Calculated properties

[DFT (r2SCAN)] CPbTi2 [P6_3/mmc] (remark: metallic, and in good metals electrons carry most of the heat): bulk over shear modulus = 1.60, longitudinal sound speed = 5.31 km/s, transverse sound speed = 3.10 km/s, mean sound speed = 3.44 km/s, Debye temperature = 410 K, minimum lattice thermal conductivity = 1.0 W/(m K)
[DFT (r2SCAN)] Ba2NdSbO6 [Fm-3m]: electron density of states mass = 0.39 m_e, effective density of conduction states at 300 K = 6.2e+18 per cm³, distance to the next conduction band = 0.19 eV, hole mass = 2.5 m_e, hole density of states mass = 7.9 m_e, effective density of valence states at 300 K = 5.6e+20 per cm³
[r²SCAN with spin–orbit coupling] AgCuSe3Ti [P2_1/m]: valence spin splitting = 0.00 meV, valence spin splitting coefficient α = 0.00 eV Å, conduction spin splitting = 0.00 meV, conduction spin splitting coefficient α = 0.00 eV Å
[r²SCAN+U] NiO6Pb2Pd [R3]: largest spin moment within a sphere = 1.65 μB
[DFT (r2SCAN)] Ca2Ir2Ga3 [C2/m]: mean Bader basin volume (Ca) = 14.0 Å³, mean Bader basin volume (Ir) = 27.0 Å³, mean Bader basin volume (Ga) = 18.2 Å³
[r²SCAN+rVV10 shifted to the HSE06 gap] Be2Cl8NpTl [R-3]: onset of direct absorption at 1 per μm = 4.96 eV, theoretical onset above band gap = 1.12 eV, onset of direct absorption at 10 per μm = 5.17 eV, direct absorption at 589 nm = 0.00 per μm, efficiency of an ideal solar cell 0.5 μm thick by direct absorption = 0.0 %
[DFT (r2SCAN)] ZrSnTe [I4/mmm]: permittivity at 633 nm (ε1) = 6.3, permittivity at 633 nm (ε2) = 21
[DFT (r2SCAN)] AgO6TlV2 [C2/c]: energy above hull = 0.0 meV/atom, cohesive energy = 5.13 eV/atom, density = 5.45 g/cm³, formation energy with spin-orbit coupling = -1.973 eV/atom